Computed values

γ-MoC, (0001)-plane biaxial strain: -1% | r2SCAN meta-GGA | volume 10.2 Å³ per atom
Hg3ZnSeTe3 (Pmm2), +0.8% biaxial strain in the (001) plane | GAM | lowest optical phonon at the zone centre (negative if imaginary) 18.58 cm⁻¹
YSeI (Pmmn), (001)-plane biaxial strain: -3% | MACE-MPA-0+D3(BJ) (machine-learned potential) | lowest optical phonon at the zone centre (negative if imaginary) 38.64 cm⁻¹
ordered In0.8Al0.2P0.2As0.8 (I-4m2) | HSE06 hybrid DFT | calculated smallest direct gap 0.952 eV | hole mass (harmonic mean over directions) 0.133 m_e
ordered CdSi0.5Ge0.5P0.5Sb0.5As (P1) | MS0 | calculated band gap 0.64 eV
Ga5AlN2P4 (P3m1) | DFT (PBEsol) (remark: without LO-TO splitting) | highest zone-center phonon frequency 616 cm⁻¹
La2CuNiSb2 (P-6m2) | DFT (PBEsol) | calculated band gap 0.00 eV
SrZn2P2 (I4/mmm) | SOGGA11 (remark: doubtful) | mean electronic relative permittivity 11.05 | long-wavelength refractive index (mean over directions) 3.324
LiAgCdSiSe3Te (P1) | DFT (PBEsol) | bulk modulus 42 GPa
In3AlN3P (P3m1) | HSE06 hybrid DFT | lowest optical phonon at the zone centre (negative if imaginary) 60.35 cm⁻¹
ZrNiSi2 (P4mm) | DFT-LDA | volume 14.4 Å³ per atom
InSbSeTe2 (C2/m), +1% uniaxial strain along [010] | r2SCAN+D3(BJ) | volume 30.5 Å³ per atom
Cu3Zn2Al (Cmmm) | r2SCAN meta-GGA (remark: without LO-TO splitting) | highest zone-center phonon frequency 307 cm⁻¹
BiSbSSe2 (Cm) | GAM (remark: doubtful: it includes the strain energy of another functional's geometry) | formation energy -0.17 eV per atom
ordered Sn0.5Ge2.5C (R3m), (0001)-plane biaxial strain: -0.75% | r2SCAN meta-GGA | strain normal to the (0001) plane 0.199 %
BaBi2O4 (C2/m), +2.4% biaxial strain in the (100) plane, other dimensions held | DFT-LDA | calculated band gap 2.17 eV
Sr2PdPtGe6 (Amm2) | DFT (PBEsol) | mean distance from Pt to its 5 nearest neighbours 2.489 Å
Mg2CdZnO4 (P-4m2) | optPBE-vdW (remark: without LO-TO splitting) | highest zone-center phonon frequency 598 cm⁻¹
MoNi2Al (P4/mmm) | DFT (PBEsol) | volume 12.2 Å³ per atom
PtRu3 (Pm-3m) | optB86b-vdW+SOC | density of states within about 0.2 eV of the Fermi level 1.046 states/eV per atom
In3Al4P4As3 (R3m) | B3LYP | calculated band gap 2.03 eV
Au3TaTe4 (P-43m) | mTASK (remark: doubtful) | mean electron effective mass 0.78 electron masses
L21 TiAu2In | DFT (PBEsol) (remark: without LO-TO splitting) | highest zone-center phonon frequency 149 cm⁻¹
K2PoI6 (I4/m) | vdW-DF | mean electron effective mass 0.70 electron masses
GaAlAs2 (Pmm2) | r2SCAN meta-GGA (remark: without LO-TO splitting) | highest zone-center phonon frequency 377 cm⁻¹
Mg3Pt2Au (P4/mmm) | AM05 | elastic constant C33 140.0 GPa | elastic constant C44 78.26 GPa | Poisson's ratio (Hill average) 0.307 | longitudinal speed of sound in a polycrystal 4.051 km/s | transverse speed of sound in a polycrystal 2.137 km/s | elastic Debye temperature 282.6 K
Fe2Co3Ge (P-3m1), -2% uniaxial strain parallel to [0001] | r2SCAN meta-GGA | mean transverse strain 0.407 %
Li5VO5 (C2/m) | DFT (PBEsol) | shear modulus (Hill average) 70.90 GPa | Young's modulus (Hill average) 174.3 GPa | Poisson's ratio (Hill average) 0.229 | longitudinal speed of sound in a polycrystal 8.371 km/s | transverse speed of sound in a polycrystal 4.963 km/s
Pb3Ga3Ge2SbO14 (P321) | r2SCAN meta-GGA | hole mass (harmonic mean over directions) 1.683 m_e
Ti2AgAl3 (P3m1) | MS0 | formation energy -0.15 eV per atom
TaRu5Al4 (P4/mmm) | PET-MAD-S 1.6 (machine-learned potential) | lowest optical phonon at the zone centre (negative if imaginary) 67.89 cm⁻¹
MoCuAl (Imma) | r2SCAN meta-GGA | electron-phonon coupling constant λ 0.346 | electrons' mean free path at 300 K 5.183 nm